the gas-phase reaction GaMe2(OiPr) → GaMe(OiPr) + Me was studied in ωB97M(2)//PBE0-D3(BJ) (remark: not checked against measurements), where its ΔH_diss(298 K) of the bond equals 319.4 kJ mol⁻¹. the gas-phase reaction HfCl3(NH2) → HfCl3 + NH2 was studied in PBE0-D3(BJ) (remark: not checked against measurements), where its ΔH_diss(298 K) of the bond equals 436.0 kJ mol⁻¹ and its reaction entropy change at 298 K, 1 bar equals 140 J/(mol K). the gas-phase reaction IrI2 → IrI + I was studied in ωB97M(2)//PBE0-D3(BJ) (remark: not checked against measurements; spin-orbit coupling is treated only roughly), where its ΔH_diss(298 K) of the bond equals 282.5 kJ mol⁻¹. the gas-phase reaction Sn(NH2)2(NMe2)2 → Sn(NH2)2(NMe2) + NMe2 was studied in ωB97M-V//PBE0-D3(BJ) (remark: not checked against measurements), where its ΔH_diss(298 K) of the bond equals 242.1 kJ mol⁻¹, its reaction Gibbs free energy at 298 K and 1 bar equals 183 kJ mol⁻¹, its reaction Gibbs free energy at 500 K and 1 bar equals 142 kJ mol⁻¹ and its reaction Gibbs free energy at 700 K and 1 bar equals 101 kJ mol⁻¹.